Computed values

In4SeS3, sheet; r²SCAN (remark: doubtful: the cell and its end members may not have kept one structure); mixing energy relative to isostructural InSe and InS sheets 2.652 meV atom⁻¹
In4Se3S, nanosheet; PET-OMAD-S (machine-learned potential) (remark: doubtful: the cell and its end members may not have kept one structure); mixing energy relative to isostructural InSe and InS sheets 2.534 meV atom⁻¹